DFT results

Crystal & Case & Functional & Remark & Result \\
\hline
calcium- and silicon-codoped wurtzite Al$_{0.67}$Sc$_{0.33}$N, with 4.17% and 4.17% of cation sites occupied, respectively & stress-free, one quasi-random Al28Sc16Si2Ca2N48 cell & GGA-PBEsol & the same calculation in r2SCAN+rVV10 missed its lab check & ε$_∞$ perpendicular to c 5.47; high-frequency relative permittivity ε$_∞$ along c 5.74 \\
gaseous Ni(tmeda)(HCOO)Cl & tmeda: tetramethylethylenediamine & ωB97X-V & - & dipole moment 7.70 D \\
reaction SiC* → C* + Si* on Si-terminated tetragonal WSi2(112) & - & optB88-vdW//rev-vdW-DF2 & the same calculation in rev-vdW-DF2 missed its lab check; the surface itself rearranges & energy barrier for the surface reaction from the adsorbed initial state 1.10 eV \\
gas-phase dissociative ionization e⁻ + CuCp(OH) → CuCp + OH⁺ + 2 e⁻ & - & B2GP-PLYP-D3(BJ)//ωB97X-D3(BJ) & not checked against measurements; the double hybrid and the other functionals disagree & minimum energy thermochemically required for the reaction at 0 K 15.09 eV \\
cluster of 6 Bi atoms on Mo(110) & lowest form found, unreacted with the surface & r2SCAN+rVV10 & this method missed its lab check; a larger cell may hold a lower, longer shape & energy to remove one atom from the cluster as an isolated adatom 0.16 eV \\
amorphous InGaZnO$_4$ cooled from the melt at 270 K/ps & In atom (with a share of the trapped electrons; neighbours O at 2.06, 2.15 and 2.63 Å; nearest metal In at 2.83 Å; 3.51 Å from the defect) at an O vacancy holding one H (charge -1; as H on metal; the missing O was bonded to 2 In, 1 Ga and 1 Zn; nearest metals Ga at 1.8 Å, Zn at 1.9 Å, In at 2.3 Å, In at 3.5 Å and In at 3.6 Å) & LAK on r2SCAN geometries & such values missed their lab check, which had only other elements; a learned potential made the glass; metals trap two of the electrons, and in HSE06 such forms are almost never as stable as charge +1; includes a lasting rearrangement of the glass & ¹¹⁵In NMR quadrupolar coupling parameter C_Q 429 MHz; asymmetry parameter η of the electric field gradient tensor 0.76 \\
the gas-phase ion-pair formation e⁻ + YCl2(OiPr) → YCl2⁻ + OiPr⁺ (rearranged) + e⁻ & - & r2SCAN-D4//ωB97X-D3(BJ) & not checked against measurements & minimum energy thermochemically required for the reaction at 0 K 9.44 eV \\
a free-standing (111) film of 5 cation layers cut from polar orthorhombic (Pca21) Hf0.5Zr0.5O2 & polar axis c, Hf and Zr in alternate planes, with 5 H2O taken up on each face per 45 Å² cell & LDA on r2SCAN+rVV10 geometries & the same calculation in r2SCAN+rVV10 missed its lab check; includes the effect of the field from its faces' net charge & energy of adsorption on the initially bare film, per H$_2$O (negative when energetically favoured) -1.439 eV \\
Pca21-phase Hf$_{0.5}$Zr$_{0.5}$O$_2$ doped with 6.25% La and 3.12% Si (cation-site basis) and containing 1.56% compensating O vacancies (O-site basis) & stress-free, one quasi-random Zr15Hf14La2SiO63 cell, uniform polarization reversal with the polar and spacer layers swapping roles & DFT-LDA & not checked against measurements; includes an atom's hop to another site & polarization reversal barrier 41.2 meV per formula unit; E$_{reversed}$ − E$_{initial}$ (dopants fixed in place) -1.3 meV per formula unit; switched charge density along c divided by two (P$_s$) 49.4 μC/cm2 \\
gas-phase dissociation ZnEt(SH) → Zn(SH) + C2H5 & - & ωB97M-V//ωB97X-D3(BJ) & not checked against measurements & dissociation energy at 0 K 2.88 eV \\
isolated neutral Zr–Sb atom pair & lowest electronic state found, spin-unrestricted & scalar-relativistic r2SCAN & - & expectation value of the total spin-squared operator S² at r = 0.35 Å 3.76; expectation value of the total spin-squared operator S² at r = 0.4 Å 0.75; expectation value of the total spin-squared operator S² at r = 0.45 Å 0.77; expectation value of the total spin-squared operator S² at r = 0.5 Å 8.77; expectation value of the total spin-squared operator S² at r = 0.6 Å 0.78; expectation value of the total spin-squared operator S² at r = 0.7 Å 0.75 \\
cuprite Cu$_2$O & substitutional tin on the copper site & G₀W₀@r2SCAN + r2SCAN relaxation energies & spin-orbit coupling matters here, and is left out; a charge may not be stable; the carriers probably lie mostly on the host's atoms; not converged with the cell's size; not checked against measurements & (0/-1) charge transition level above the VBM 1.63 eV \\